Simulation summary

Calculations on gaseous Sn(SMe)4 (name: tetrakis(methanethiolato)tin) with ωB97M-V//ωB97X-D3(BJ) (remark: not checked against measurements) yield a vertical IE of 8.86 eV, an adiabatic ionization potential of 8.22 eV, an AEA of 1.13 eV and an E(neutral) − E(anion) at the anion's equilibrium geometry of 2.32 eV.
Calculations on gaseous PtMe2 (name: dimethylplatinum) with PBE0-D3(BJ)//ωB97X-D3(BJ) (remark: not checked against measurements) yield a vertical IE of 8.33 eV, an adiabatic ionization potential of 8.31 eV, an AEA of 0.86 eV and an E(neutral) − E(anion) at the anion's equilibrium geometry of 1.91 eV.
With CCSD(T)//ωB97X-D3(BJ), we obtain for gaseous H2CS (name: thioformaldehyde) a vertical IE of 9.36 eV and an adiabatic ionization potential of 9.33 eV.
Calculations on gaseous TiF2(NH3) (name: amminedifluorotitanium) with ωB97M-V//ωB97X-D3(BJ) (remark: not checked against measurements) yield a vertical IE of 6.68 eV and an adiabatic ionization potential of 6.44 eV.
With CCSD(T)//ωB97X-D3(BJ), we obtain for gaseous Bi(vinyl)2 (name: divinylbismuth) (remark: not checked against measurements) a vertical IE of 6.99 eV, an adiabatic ionization potential of 7.01 eV, an E(neutral) − E(anion) with both at the neutral equilibrium geometry of 1.13 eV, an AEA of 1.28 eV and an E(neutral) − E(anion) at the anion's equilibrium geometry of 1.24 eV.
With CCSD(T)//ωB97X-D3(BJ), we obtain for gaseous Rh(CO)(NO) (name: carbonyl(nitrosyl)rhodium) (remark: not checked against measurements; spin-contaminated) a vertical IE of 8.82 eV.
Calculations on gaseous SnH3(tBu) (name: (tert-butyl)trihydridotin) with PBE0-D3(BJ)//ωB97X-D3(BJ) (remark: not checked against measurements) yield a vertical IE of 9.02 eV and an adiabatic ionization potential of 8.07 eV.
With r²SCAN-D4//ωB97X-D3(BJ), we obtain for gaseous YCl2(SH) (name: dichloro(sulfanyl)yttrium) (remark: not checked against measurements) a vertical IE of 9.87 eV, an adiabatic ionization potential of 9.16 eV, an E(neutral) − E(anion) with both at the neutral equilibrium geometry of 1.37 eV, an AEA of 1.47 eV and an E(neutral) − E(anion) at the anion's equilibrium geometry of 1.59 eV.
With B2GP-PLYP-D3(BJ)//ωB97X-D3(BJ), we obtain for gaseous Si(iBu)F3 (name: trifluoro(isobutyl)silane) (remark: not checked against measurements) a vertical IE of 11.48 eV and an adiabatic ionization potential of 10.37 eV.
With PBE0-D3(BJ)//ωB97X-D3(BJ), we obtain for gaseous Al(NH2) (name: amidoaluminium) a vertical IE of 8.41 eV.
With PBE0-D3(BJ)//ωB97X-D3(BJ), we obtain for gaseous CrBr (name: chromium monobromide) (remark: not checked against measurements) a vertical IE of 8.34 eV, an adiabatic ionization potential of 8.28 eV and an E(neutral) − E(anion) with both at the neutral equilibrium geometry of 1.14 eV.
With B2GP-PLYP-D3(BJ)//ωB97X-D3(BJ), we obtain for gaseous CdH2 (name: cadmium dihydride) (remark: not checked against measurements) a vertical IE of 10.29 eV and an adiabatic ionization potential of 10.06 eV.
Calculations on gaseous N2H4 (name: hydrazine) with CCSD(T)//ωB97X-D3(BJ) yield a vertical IE of 10.18 eV and an adiabatic ionization potential of 7.99 eV.
Calculations on gaseous LaCl2(NEtMe) (name: dichloro(ethylmethylamido)lanthanum) with B2GP-PLYP-D3(BJ)//ωB97X-D3(BJ) (remark: not checked against measurements) yield a vertical IE of 8.32 eV, an adiabatic ionization potential of 7.53 eV, an E(neutral) − E(anion) with both at the neutral equilibrium geometry of 0.88 eV, an AEA of 0.95 eV and an E(neutral) − E(anion) at the anion's equilibrium geometry of 1.08 eV.
With r²SCAN-D4//ωB97X-D3(BJ), we obtain for gaseous CF3CH2I (name: 1,1,1-trifluoro-2-iodoethane) (remark: this method's mean absolute error is over its lab check's limit) a vertical IE of 9.81 eV.
Calculations on gaseous CFCl2Br (name: bromodichlorofluoromethane) with CCSD(T)//ωB97X-D3(BJ) yield a vertical IE of 11.15 eV.
With PBE0-D3(BJ)//ωB97X-D3(BJ), we obtain for gaseous PCl2(OiPr) (name: dichloro(isopropoxy)phosphine) (remark: not checked against measurements) a vertical IE of 9.83 eV, an adiabatic ionization potential of 8.90 eV, an AEA of 0.88 eV and an E(neutral) − E(anion) at the anion's equilibrium geometry of 3.23 eV.
Calculations on gaseous ClF (name: chlorine monofluoride) with ωB97M-V//ωB97X-D3(BJ) (remark: not checked against measurements) yield a vertical IE of 12.66 eV, an adiabatic ionization potential of 12.51 eV, an E(neutral) − E(anion) with both at the neutral equilibrium geometry of 0.38 eV and an AEA of 2.36 eV.
Calculations on gaseous Si5H12 (name: neopentasilane) with PBE0-D3(BJ)//ωB97X-D3(BJ) yield a vertical IE of 9.53 eV and an adiabatic ionization potential of 8.69 eV.
Calculations on gaseous GeClBr (name: bromochlorogermylene) with r²SCAN-D4//ωB97X-D3(BJ) (remark: this method's mean absolute error is over its lab check's limit) yield a vertical IE of 9.99 eV.
Calculations on gaseous InMe(NHtBu) (name: (tert-butylamido)(methyl)indium) with PBE0-D3(BJ)//ωB97X-D3(BJ) (remark: not checked against measurements) yield a vertical IE of 6.95 eV, an adiabatic ionization potential of 5.82 eV, an E(neutral) − E(anion) with both at the neutral equilibrium geometry of 0.91 eV, an AEA of 1.50 eV and an E(neutral) − E(anion) at the anion's equilibrium geometry of 1.73 eV.
With ωB97M-V//ωB97X-D3(BJ), we obtain for gaseous RuCl(NH2) (name: amidochlororuthenium) (remark: not checked against measurements; spin-contaminated) a vertical IE of 8.84 eV.
With CCSD(T)//ωB97X-D3(BJ), we obtain for gaseous IrF2Cl2 (name: dichlorodifluoroiridium) (remark: not checked against measurements) a vertical IE of 11.36 eV, an E(neutral) − E(anion) with both at the neutral equilibrium geometry of 4.38 eV, an AEA of 4.58 eV and an E(neutral) − E(anion) at the anion's equilibrium geometry of 4.76 eV.
With B2GP-PLYP-D3(BJ)//ωB97X-D3(BJ), we obtain for gaseous W(CO)4 (name: tetracarbonyltungsten) (remark: not checked against measurements) a vertical IE of 8.40 eV, an adiabatic ionization potential of 8.31 eV, an E(neutral) − E(anion) with both at the neutral equilibrium geometry of 1.79 eV, an AEA of 1.98 eV and an E(neutral) − E(anion) at the anion's equilibrium geometry of 2.04 eV.